Computed values

## PdNiSi₂ (Pmc2₁, No. 26)
RPBE results
remark: doubtful: it includes the strain energy of another functional's geometry
formation energy: -0.45 eV/atom

## SnGe₃O₈ (C2/m, No. 12)
PBEsol results
formation energy: -1.76 eV/atom

## Hf2WC3 (I4/mmm)
MACE-MPA-0 (machine-learned potential) results
formation energy: -0.63 eV/atom

## Cd₅Se₂Te₃ (Cm, No. 8)
r2SCAN results
formation energy: -0.63 eV/atom

## TiTaSiGe (Pmmm)
LAK results
remark: doubtful: it includes the strain energy of another functional's geometry
formation energy: -0.25 eV/atom

## Sn₂S₂SeTe (P3m1, No. 156)
PBE results
remark: doubtful: it includes the strain energy of another functional's geometry
formation energy: -0.01 eV/atom

## Mg₂InVO₆ (Cc, No. 9)
WC results
remark: doubtful: it includes the strain energy of another functional's geometry
formation energy: -2.32 eV/atom

## PdPt₂Ni₃Si₆ (P4mm, No. 99)
SevenNet-l3i5 (machine-learned potential) results
formation energy: -0.50 eV/atom

## Ca2TiRuO6 (Pmm2)
MACE-MPA-0 (machine-learned potential) results
formation energy: -2.54 eV/atom

## Hf₅ZrN₆ (P2/m, No. 10)
PBE results
remark: doubtful: it includes the strain energy of another functional's geometry
formation energy: -1.73 eV/atom

## NbHg (Pmma, No. 51)
SevenNet-l3i5 (machine-learned potential) results
remark: doubtful: it relaxed to a cell whose proportions differ from the given one's by over 8%
formation energy: 0.27 eV/atom

## TiSn₂S₃Se₃, 2D slab
r2SCAN results
formation energy: -0.70 eV/atom

## Ni2NBr (P3m1)
PBEsol results
formation energy: 0.17 eV/atom

## Pt₂NCl (P-4m2, No. 115)
PET-OMAD-S (machine-learned potential) results
formation energy: 0.31 eV/atom

## Zr4GeAlC2 (P-6m2)
SevenNet-0 (machine-learned potential) results
formation energy: -0.75 eV/atom

## Ta₃SnS₈, 2D slab
SevenNet-l3i5 (machine-learned potential) results
formation energy: -0.83 eV/atom